ZnPb3Te4 in #215 by TM (remark: doubtful: the cell and its end members may not have kept one structure) -> energy of mixing from ZnTe and PbTe in the F-43m structure 44.37 meV/atom